Computed values

| crystal | space group | system | theory | remark | result |
|---|---|---|---|---|---|
| monoclinic HfO2 | P21/c | interstitial F next to interstitial H, charge +1, spin 1/2, about C1 symmetry, nucleus: O with 1 F at 2.12 Å, 3 Hf at 2.17 to 2.22 Å and 1 O at 2.23 Å, with the most spin | PBEsol on HSE06 geometries | - | ¹⁷O A_iso -42.6 MHz; ¹⁷O axial hyperfine parameter b with A∥ = a + 2b -93.4 MHz; ¹⁷O quadrupole coupling constant -8.62 MHz; atomic spin population (Voronoi partitioning) 0.587 electrons |
| low quartz (silicon(IV) oxide) | - | C_{Si}-V_{Si}, charge -3, spin 1/2, about C1 symmetry, nucleus: O with 1 Si at 1.60 Å, with the most spin | r2SCAN on HSE06 geometries | HSE06, which gave the structure, may spread the hole too far; in a test radical the isotropic part was over 25% off the all-electron value | ¹⁷O A_iso -113 MHz; ¹⁷O axial hyperfine parameter b with A∥ = a + 2b -89.4 MHz |